DFT results

Formula; Symmetry; Case; Method; Remark; Result
Ni2Co3Fe2 (001); C2/m; top layer a half layer of Co, then Fe; r²SCAN; -; work function 4.0 eV
Bi4Au3Y3; I-43d; zirconium atom occupying an yttrium lattice site; DD-RSH-CAM; -; "transition level above valence band (+1/0) 0.60 eV; transition level below conduction band (+1/0) 0.00 eV"
Ba3In4O9; R32; (01-12) surface, ending in BaO over O and, on the other side, ending in O over Ba; r²SCAN; -; "mean surface energy 0.81 J/m²; filled surface states above valence top 0.16 eV; mean tensile surface stress averaged over directions 1.1 N/m"
HfAg2F6; P-62m; oxygen atom occupying a fluorine lattice site, Wyckoff 3f, x = 0.23, y = 0, z = 0; r2SCAN with HSE06 band edges; further charges may be stable; "transition level above valence band (0/-1) 2.21 eV; transition level below conduction band (0/-1) 2.36 eV"